Computed values

We ran r2SCAN+rVV10 on wurtzite AlN co-doped with Mg (16.7% of cation sites) and Hf (16.7% of cation sites) ((0001) film at +3% biaxial strain, one quasi-random Al32Mg8Hf8N48 cell, uniform polarization reversal through the layered hexagonal structure) and found that its anion switching displacement relative to the cations (mean) is 0.894 Å and its path-averaged Z* per anion is -3.09 e.

When atomic Cl adsorbed on Si-terminated tetragonal WSi2(112) precovered with 18.5 W per nm² (1.24 nm² cell) is calculated with r2SCAN+rVV10//rev-vdW-DF2 (remark: the same calculation in rev-vdW-DF2 missed its lab check on clean surfaces; the layer is metastable), the adsorption energy (negative values indicate binding) is -5.31 eV and the ΔΔE_ads vs. clean surface (positive = weaker binding) is -1.38 eV.

We ran rev-vdW-DF2 on C2H5 adsorbed on Al/Cu-terminated η2-CuAl(001) (axes b < c < a) and found that its closest C(ads)–Al(surf) contact is 2.01 Å, its length of the longest C-H bond within the adsorbed species is 1.11 Å and its carbon–carbon bond length in the adsorbate is 1.52 Å.

We ran RPBE ΔSCF on r2SCAN+rVV10 geometries on a surface N atom (bonded to H and 3 Ti, and to Zn of the adsorbate; 0.1 Å above the adsorbate-free surface's top heavy atom; one of 2 alike) beside the adsorbed product of the step N-H* + ZnEt2 → N-ZnEt* + C2H6 on fully NH-covered TiN(111), with NH on the N sites that continue the bulk lattice (coverage 1.08 per nm²) (remark: its lab check passed, but had no case like this; an idealized termination; the product may have lower forms) and found that its binding energy of the N 1s photoemission line (zero at the Fermi level, calibrated using one measured line) is 396.83 eV and its ΔBE(N 1s) vs. the substrate peak is -0.39 eV.

When V/N co-substituted polar orthorhombic ZrO2, V at 6.25% of the cation sublattice and N at 3.12% of the anion sublattice (stress-free, one quasi-random Zr30V2O62N2 cell, single domain, axis 1 the long one and 3 along the polarization as counted from fluorite) is calculated with r²SCAN (remark: not checked against measurements), the piezoelectric tensor element e31 is -2.68 C/m², the piezoelectric tensor element e32 is -2.13 C/m², the piezoelectric tensor element e15 is -0.49 C/m² and the piezoelectric tensor element e24 is 0.75 C/m².

When a Ga atom (neighbours O at 1.79, 1.81 and 1.86 Å; H at 1.71 Å; nearest metal Zn at 3.05 Å; 1.71 Å from the defect) at an O vacancy holding one H (charge +1; as H on metal; the missing O was bonded to 1 In, 1 Ga and 1 Zn; nearest metals Ga at 1.9 Å, In at 2.1 Å, Zn at 2.2 Å, Ga at 3.5 Å and Zn at 3.6 Å) in non-crystalline In–Ga–Zn oxide with [In]:[Ga]:[Zn] = 1:4:1 is calculated with LAK on r2SCAN geometries (remark: such values missed their lab check; a learned potential made the glass; the sign means little, as η is near 1), the ⁷¹Ga QCC (C_Q) is 27.1 MHz and the η (EFG) is 0.94.

When N_O near the a-Al2O3/a-InGaZn4O7 interface (2.2 Å into the amorphous InGaZn4O7 from interface 1) is calculated with r²SCAN (remark: one site in one model; the glass itself may hold the carrier; the same calculation in HSE06 missed its lab check), the 0/-1 trap level above the valence band edge of amorphous InGaZn4O7 is 1.02 eV.

We ran HSE06+D3(BJ)//r2SCAN+rVV10 on a single Ta adatom on hydroxylated monoclinic HfO2(-111), with 2.3 terminal OH and 2.3 bridging OH per nm² (including any reaction with the surface) (remark: the same calculation in r2SCAN+rVV10 missed its lab check; may include a change of the surface itself; it reacts with the surface, and a lower structure may well be missing) and found that its energy gain on adsorption of an isolated atom, E(slab) + E(free atom) − E(adatom/slab) is 3.96 eV.

When diffusion of Ca through the fcc Rh lattice is calculated with r²SCAN (remark: this method missed its lab check), the activation energy for migration of the Ca–vacancy pair on Rh sites is 1.80 eV.

We ran LAK on r2SCAN+rVV10 geometries on 2H-WSe2:V (P63/mmc, [V] = 6.7×10²⁰ cm⁻³, 4.17% of W sites) (bulk layered crystal, periodic array of neutral dopants, at the undoped r2SCAN+rVV10 lattice, no spin-orbit coupling) (remark: not checked against measurements) and found that its mean E − E_VBM of the V d level in the CB is 1.84 eV, its conduction-band V d-level bottom (VBM set to zero) is 1.36 eV, its highest energy of the V d manifold in the CB relative to the VB edge is 2.30 eV, its fractional occupation of the V d level in the conduction band is 0.0 % and its fraction of the conduction-band V d level localized on V is 34 %.

We ran ωB97M-V/SMD//B3LYP-D4 with 12 explicit outer waters on the aqueous-phase ligand exchange [Ru(C3H2O4)(H2O)4] + C3H2O4²⁻ → [Ru(C3H2O4)2(H2O)2]²⁻ + 2 H2O (ligand, in any protonation state: malonate) (remark: this method missed its lab check; the method's mean absolute error on like measurements is 2.5 log units) and found that its common logarithm of the equilibrium binding constant at 25 °C is 3.1 and its standard reaction free energy ΔG° at 25 °C is -17.8 kJ mol⁻¹.

When the second intermediate in the aqueous cleavage of the Si-As bond of SiH2(OH)-AsH2 (a cluster model of arsenic-doped silicon) by HF with H3O⁺ (3 further explicit waters, etchant at 1 mol/L, its parts already together, associative path; at this point: adduct) is calculated with B3LYP-D4/C-PCM, the interatomic distance r(Si-As) for the bond to the departing group is 2.437 Å, the new Si–F bond length is 1.701 Å and the entering group–reaction centre–leaving group bond angle is 89 deg.

We ran r2SCAN+rVV10 on a single Mg adatom at an A step (with a square microfacet) of Os(0001) (remark: this method missed its lab check on metal adatoms) and found that its adatom adsorption energy at the lower step edge, referenced to the isolated atom (negative if bound) is -3.680 eV.

When an O atom (bonded to 1 Ga and 2 Zn; to 2 Ga and 1 Zn without the defect; 3.60 Å from the defect) at interstitial H (charge -1; as a hydroxyl; nearest metals Ga at 2.3 Å, Ga at 2.5 Å, Ga at 2.5 Å, Zn at 3.0 Å and Zn at 3.5 Å) in Ga-Zn-O in the amorphous phase (Ga:Zn at. ratio 1:2) is calculated with r²SCAN (remark: such values missed their lab check; a learned potential made the glass; metals trap two of the electrons, and in HSE06 such forms are almost never as stable as charge +1), the C_Q(¹⁷O) is 3.48 MHz and the η (EFG) is 0.17.

We ran HSE on the Ga–vacancy pair (Ga_Ge–V_Ge) in Ge (at the measured lattice, charge -2, spin 1/2, about Cs symmetry, nucleus: Ge with 4 Ge at 2.45 to 2.51 Å, 4.47 Å from the atom with the most spin, mean of 2 alike) (remark: probably depends on the cell's size; sensitive to the k-mesh; the isotropic part lacks core polarization) and found that its ⁷³Ge principal hyperfine coupling constant of smallest magnitude is -3.82 MHz, its intermediate-magnitude principal value of the ⁷³Ge hyperfine tensor is -3.87 MHz and its ⁷³Ge principal hyperfine coupling constant (largest in magnitude) is -6.18 MHz.

We ran PBE0-D3(BJ)//ωB97X-D3(BJ) on the reaction of Ga(CH3)2(OH) with H2O to form Ga(CH3)(OH)2 and CH4 in the gas phase (remark: the same calculation in ωB97M-V missed its lab check on activation energies) and found that its enthalpy of activation at 298 K (singlet pathway, from separated reactants) is 46.3 kJ mol⁻¹.

When the C-Sn pair (C_O–Sn_Si) in α-quartz SiO2 [No. 154] (in its lowest form at each charge) is calculated with r²SCAN (remark: the supercell may bias an open shell's anisotropy; not checked against measurements), the strain derivative of the defect formation energy, dE_f/dε, for biaxial tension in the (001) plane, q = -1, E_F at the VBM is -107 meV/%, the dE_f/dε for uniaxial stress ∥ [100] (ε > 0 in tension, q = -1, E_F = E_VBM, min. over orientations) is -83 meV/% and the maximum strain derivative of the defect formation energy over orientations, uniaxial tension along [100], charge state -1, Fermi level at the VBM is -11 meV/%.

We ran PBEsol on HSE06 geometries on an Ag-for-Ge substitution (Ag_Ge) in rutile GeO2 (charge -1, spin 1, about D2h symmetry) and found that its spin population summed over all Ag atoms is 0.84 electrons, its spin population summed over all Ge atoms is 0.03 electrons and its spin population summed over all O atoms is 1.12 electrons.

We ran PBEsol (partly with r2SCAN force constants) + T-matrix and Boltzmann transport on an Ag-for-Zn substitution (Ag_Zn) in ZnO (charge -1, no free-carrier scattering, 1e20 defects/cm³) (remark: the same calculation in r2SCAN missed its lab check on dopants that give free carriers; rough, as an atom is too loosely held to be harmonic) and found that its mean phonon-defect scattering rate at 1.5 THz (mass perturbation only) is 0.60 ns⁻¹, its mean phonon-defect scattering rate at 2 THz (mass perturbation only) is 3.2 ns⁻¹, its mean phonon-defect scattering rate at 3 THz (mass perturbation only) is 16 ns⁻¹ and its mean phonon-defect scattering rate at 4 THz (mass perturbation only) is 12 ns⁻¹.

When C on O's site next to Sr on Zr's site in monoclinic ZrO2 [P21/c] (charge -1, spin 1/2, on the O site with 3 Zr at a mean 2.09 Å, about C1 symmetry, nucleus: Zr with 6 O at 2.04 to 2.32 Å and 1 C at 2.27 Å, 2.27 Å from the atom with the most spin) is calculated with PBEsol on HSE06 geometries (remark: the isotropic part lacks core polarization), the axial hyperfine parameter b of ⁹¹Zr (defined by A∥ = a + 2b) is -1.39 MHz.

We ran harmonic transition-state theory on r2SCAN+rVV10//rev-vdW-DF2 on the reaction Ni(CH3N(CH2)CH2CH2N(CH3)CH3)Cl2* → NiCl2* + CH3N(CH2)CH2CH2N(CH3)CH3* on Al/Ni-terminated NiAl(110) (remark: the same calculation in rev-vdW-DF2 missed its lab check on barriers) and found that its decadic logarithm of the forward rate coefficient in s⁻¹ at 200 °C is 5.8, its decadic logarithm of the forward rate coefficient in s⁻¹ at 300 °C is 7.1, its decadic logarithm of the forward rate coefficient in s⁻¹ at 400 °C is 8.0 and its log10 of the reverse rate coefficient in s⁻¹ per surface site at 300 °C, for unit coverages of the reacting species is 8.0.

When a C atom (in CH3N; bonded to 3 H and N) of the adsorbed product of the step NMe2* → NMe* + CH3* (earlier: NMe2 is adsorbed alone) on pristine Cu(111) (coverage 1.14 per nm²) is calculated with RPBE ΔSCF on r2SCAN+rVV10 geometries (remark: not checked against measurements; the product may have lower forms), the core-level C 1s binding-energy shift (relative to C bonded to 3 H and N in gaseous HNMe2, after adding the adsorbate-free surface's work function) is -1.76 eV.

We ran r²SCAN on N diffusion in the Mo bulk (remark: this method missed its lab check) and found that its migration barrier of interstitial N is 0.79 eV.

When W at a substitutional site (W_C) in cubic diamond (C) (net spin 2 μB at charge 0 and 1 μB at charge -1) is calculated with r²SCAN (remark: this method missed its lab check), the E(0/1-) - E_VBM is 3.74 eV and the E_CBM - E(0/1-) is 0.62 eV.

When a N-for-O substitution (N_O) in c-In2O3 (net spin 0 μB at charge +1 and 1 μB at charge 0) is calculated with HISS (remark: one charge is never the lowest (negative U); a lower electronic state was found; one vibration describes it poorly; such values missed their lab check), the Huang-Rhys parameter for charge state +1, from the relaxed geometry of charge state 0 is 36, the effective vibrational quantum ħΩ at charge +1 along the generalized coordinate Q between charge states +1 and 0 is 63 meV and the effective vibrational quantum ħΩ at charge 0 along the generalized coordinate Q between charge states +1 and 0 is 38 meV.

When a surface Si atom (bonded to N and 2 Si, and to F of the adsorbate; 1.6 Å below the adsorbate-free surface's top heavy atom) beside reacted XeF2 (split into Xe (with no bond to the surface) and 2 × F (on Si)) on Si(100)-(2×1), with one NH2 and one H on each dimer, and every NH2 on the same side of the row (coverage 0.85 per nm²) is calculated with HSE06 ΔSCF on r2SCAN+rVV10 geometries (remark: its lab check passed, but had no case like this; other products may be lower), the BE(Si 2p3/2) relative to E_vac of the surface prior to adsorption (single-line experimental calibration) is 104.96 eV and the ΔBE(Si 2p3/2) vs. the substrate peak is 1.61 eV.

When the Mn-Sn pair (Mn_Ga–Sn_Ga) in GaN (charge 0, spin 5/2, about C1 symmetry, nucleus: Ga with 4 N at 1.90 to 1.98 Å, 3.23 Å from the atom with the most spin, the higher in isotropic coupling's size of 2 such) is calculated with r2SCAN on HSE06 geometries, the e²qQ/h for ⁶⁹Ga is 16.0 MHz and the net unpaired spin inside the atomic Voronoi polyhedron is 0.012 electrons.

We ran r²SCAN on a Sb-for-Zn substitution (Sb_Zn) in ZnTe (in its lowest form at each charge) (remark: not checked against measurements) and found that its V_rel (q = 0) is 24.2 Å^3, its strain derivative of the formation energy in charge state 0 under tensile biaxial strain in the (001) plane is -69 meV/%, its strain sensitivity of the defect formation energy under [110] uniaxial tensile stress, signed minimum over orientations (q = 0) is -46 meV/% and its strain sensitivity of the defect formation energy under [110] uniaxial tensile stress, signed maximum over orientations (q = 0) is -22 meV/%.

We ran HSE on an O vacancy with added NH near the interface of SiO2 on relaxed Si0.25Ge0.75(001) (0.0 Å into the amorphous SiO2 from interface 1) (remark: one site in one model; the passivant doesn't stay bonded at the defect; its rebonding leaves an atom further out short of a bond; this method missed its lab check) and found that its 29Si isotropic hyperfine interaction at the main spin-bearing atom, charge state -1 is -234.3 MHz.

When the Ca-Si pair (Ca_Al–Si_Al) in AlN (charge +1, spin 1/2, about C1 symmetry, nucleus: Ca with 5 N at 2.17 to 2.88 Å, part of the defect, 2.22 Å from the atom with the most spin) is calculated with r2SCAN on HSE06 geometries, the C_Q(⁴³Ca) is -2.95 MHz and the net unpaired spin inside the atomic Voronoi polyhedron is 0.047 electrons.

When an In atom (bonded to 5 O; 3.44 Å from the defect) at interstitial H (charge -1; as H on metal; nearest metals Ga at 1.6 Å, Zn at 1.9 Å, Zn at 3.1 Å, In at 3.2 Å and In at 3.3 Å) in non-crystalline In–Ga–Zn oxide with [In]:[Ga]:[Zn] = 2:1:3 is calculated with r²SCAN (remark: not checked against measurements; a learned potential made the glass; usually not the lowest form at this charge; includes a lasting rearrangement of the glass; without the cell's charged background, about 0.2 eV higher per unit of positive charge; with the core hole its sign may differ), the initial-state contribution to the In 1s binding energy shift from the average over In atoms in the defect-free film is -0.20 eV and the initial-state ΔBE(In 1s) vs. the same atom without the defect is -0.10 eV.

We ran r2SCAN+rVV10 on the reaction Ge-Ge + CH3OH → Ge-OCH3 + H-Ge of one molecule with one Ge-Ge bond in amorphous GeSe network (at one 2.47 Å bond picked as typical, with the attacked Ge bonded to 2 Se and 2 Ge, and the leaving Ge to 2 Se and 2 Ge at angles of 91°, 102° and 151° to the bond) (remark: not checked against measurements; a learned potential made the glass) and found that its energy of the pre-reaction complex relative to the gas-phase molecule and the bare glass is -0.72 eV.